Calculated properties

| crystal | space group | method | density [g/cm³] | energy above competing phases [meV/atom] |
|---|---|---|---|---|
| FeTiF8 | Pmn21 | r2SCAN+U+rVV10 | 3.48 | 35 |
| CrNbCl2F4 | C2/c | r2SCAN+U | 2.70 | 66 |